{"compound": "La2PtAs", "space_group": "Cmcm", "system": "(010) surface, 11.8 Å film", "method": "DFT-PBEsol", "work function [eV]": 3.56}
{"compound": "Y₄AgAl₃", "system": "(110)-oriented slab, about 10 Å thick, with In for the outermost Al", "method": "DFT-r2SCAN", "DOS within ~0.2 eV of EF [states/eV per atom]": 0.675}
{"compound": "Ag₃AuSn₄Sb₄", "space_group": "P4̄3m", "method": "HISS", "maximum zone-centre phonon frequency ω_max of the modelled cell [cm⁻¹]": 123.6, "ΔH_mix relative to AgSnSb (F4̄3m) and AuSnSb (F4̄3m) [meV atom⁻¹]": -4.62}
{"compound": "MgPd₆Ga₈", "space_group": "R3̄", "system": "(101̄1) slab, 11.8 Å film", "method": "rev-vdW-DF2", "computed E_gap [eV]": 0.00}
{"compound": "BaHAt", "space_group": "P4/nmm", "system": "neutral H vacancy, 24-atom cell, from the pure elements", "method": "DFT-r2SCAN", "defect formation energy [eV]": 1.18}
{"compound": "aluminum niobate", "space_group": "C2/c", "method": "DFT-r2SCAN", "remark": "doubtful", "conduction-band effective mass [m_0]": 4.51}
{"compound": "Ti₃SiO", "space_group": "Cmcm", "method": "DFT-PBEsol", "incompressibility [GPa]": 186}
{"compound": "CoPt₄Pd", "space_group": "P4/mmm", "method": "PET-OMat-S (machine-learned potential)", "G_VRH [GPa]": 67.22, "VRH-averaged elastic modulus E [GPa]": 181.7, "elastic stiffness c11 [GPa]": 352.3, "elastic stiffness c12 [GPa]": 114.0, "elastic stiffness c13 [GPa]": 161.9, "elastic stiffness c33 [GPa]": 259.5}
{"compound": "In2PAs", "space_group": "Pmn21", "system": "(010) surface, 17.0 Å film", "method": "HISS", "computed E_gap [eV]": 1.60}
{"compound": "ordered Mg₀.₅Zn₀.₂₅Cd₀.₂₅S₀.₇₅Se₀.₂₅", "space_group": "P4/mmm", "method": "PET-OMat-S (machine-learned potential)", "G_VRH [GPa]": 39.43, "VRH-averaged elastic modulus E [GPa]": 100.3, "elastic stiffness c11 [GPa]": 125.3, "elastic stiffness c12 [GPa]": 45.92, "elastic stiffness c13 [GPa]": 47.44, "elastic stiffness c33 [GPa]": 126.7}
{"compound": "Ni₂VPO₇", "space_group": "Cm", "method": "AM05+U", "largest atomic spin magnetic moment [μB]": 1.800}
{"compound": "Ta₂NiPtSi₂", "space_group": "P4̄m2", "method": "DFT-HSE06", "DOS within ~0.4 eV of EF [states/eV per atom]": 0.577}
{"compound": "europium dicarbide", "space_group": "I4/mmm", "system": "(100) slab, 3.8 Å film", "method": "DFT-HSE06", "remark": "doubtful", "computed E_gap [eV]": 0.89}
{"compound": "BaZn2Sb2", "space_group": "P-3m1", "system": "(11-20) surface, 4.5 Å film", "method": "DFT-HSE06", "computed smallest valence-to-conduction band gap at the same k-point [eV]": 1.950}
{"compound": "Cr3Si-type Mo₃Al", "system": "ruthenium substitutional on molybdenum, 1 in 24", "method": "r²SCAN+rVV10", "substitution energy [eV]": 0.12}
{"compound": "Cu2Sb-type manganese aluminum germanide", "method": "PBEsol+DMFT", "maximum PM-phase persistent d-shell moment [μB]": 2.132, "instantaneous d-shell moment (maximum over sites) [μB]": 2.695}